Ga5InBAs7 (space group R3m), uniaxial ε_[0001] = +3%, ε⊥ = 0
functional: HSE06
total energy per atom referenced to zero strain: 9.923 meV/atom
tension-positive uniaxial stress: 4.648 GPa

Al3Rh2Ti (space group P4/mmm), (001) plane strained biaxially by +1.5%, remaining dimensions unchanged
functional: PET-OMat-S (machine-learned potential)
total energy per atom referenced to zero strain: 6.664 meV/atom
average in-plane stress (tensile positive): 4.745 GPa

GePb2Si2C4Sn (space group P1), under uniaxial strain of +0.5% in the [001] direction
functional: OFR2
total energy per atom referenced to zero strain: 0.211 meV/atom
tension-positive uniaxial stress: 1.029 GPa

B2 NiAl (space group Pm-3m), +3% shear strain between [110] and [001]
functional: EAM (force field)
total energy per atom referenced to zero strain: 3.882 meV/atom
shear stress: 3.653 GPa

Zn2HgMg2Se5 (space group R3m), under uniaxial strain of +3% in the [11-20] direction
functional: PET-OMat-S+D3(BJ) (machine-learned potential)
total energy per atom referenced to zero strain: 3.353 meV/atom
tension-positive uniaxial stress: 1.407 GPa

ZnAlCu2Mg8 (space group P422), uniaxial ε_[001] = +1%, ε⊥ = 0
functional: SevenNet-l3i5 (machine-learned potential)
total energy per atom referenced to zero strain: 0.535 meV/atom
tension-positive uniaxial stress: 0.869 GPa

AuAgBa2Sb2 (space group Pc), under uniaxial strain of +1% in the [100] direction
functional: r2SCAN
total energy per atom referenced to zero strain: 0.522 meV/atom
tension-positive uniaxial stress: 0.524 GPa

Cd2Ge2AsP3 (space group C2), under uniaxial strain of -2% in the [100] direction
functional: SG4
total energy per atom referenced to zero strain: 2.064 meV/atom
tension-positive uniaxial stress: -1.393 GPa

3R-WS2 (space group R3m), +1% uniaxial strain along [11-20], other dimensions held
functional: GFN1-xTB (tight binding)
remark: doubtful: it relaxed to a cell whose proportions differ from the given one's by over 8%
total energy per atom referenced to zero strain: 1.075 meV/atom
tension-positive uniaxial stress: 2.010 GPa

kesterite-type SnCu2MgSe4, strained +4.5% in shear between [110] and [001]
functional: PBEsol+D3
total energy per atom referenced to zero strain: 4.281 meV/atom
shear stress: 1.337 GPa

ZnO (space group F-43m), -2.4% uniaxial strain along [110]
functional: r2SCAN
total energy per atom referenced to zero strain: 2.537 meV/atom
tension-positive uniaxial stress: -2.888 GPa

ilmenite-type MgGeO3 (space group R-3), -1% uniaxial strain along [0001]
functional: WC
total energy per atom referenced to zero strain: 0.763 meV/atom
tension-positive uniaxial stress: -2.453 GPa

Pb5S3Se2 (space group R-3m), uniaxial ε_[0001] = -4.5%, ε⊥ = 0
functional: LDA
total energy per atom referenced to zero strain: 15.32 meV/atom
tension-positive uniaxial stress: -4.186 GPa

KSnH (space group Ama2), -2% biaxial strain in the (001) plane
functional: PBEsol
total energy per atom referenced to zero strain: 2.771 meV/atom
average in-plane stress (tensile positive): -0.783 GPa

Zn3S2Se (space group I-4m2), under biaxial strain of -0.5% in the (100) plane
functional: PBEsol
total energy per atom referenced to zero strain: 0.686 meV/atom
average in-plane stress (tensile positive): -0.697 GPa

CaAu2AgZn2 (space group P-3m1), -1% biaxial strain in the (0001) plane
functional: r2SCAN+SOC
remark: doubtful
total energy per atom referenced to zero strain: 2.180 meV/atom